DFT results

At the HSE06 on r²SCAN geometries level, an extra Sn atom in hydrogenated amorphous carbon (a-C:H) with 36% H (charge +1, Fermi level at mid-gap, mean over cells' lowest sites) (remark: not checked against measurements; the glass is a bond-switching model; charge or spin leaves the guest in some cells) shows a solution energy (against a free Sn atom) of -0.09 eV. At the PBEsol on rescaled r²SCAN geometries level, a B interstitial (B_{i}) in C1 Zr1 in No. 225 (lowest-energy site, B coordinated by 3 C and 1 Zr, referenced to α-rhombohedral B) (remark: not checked against measurements) shows a solution energy (without zero-point energy) of 2.38 eV.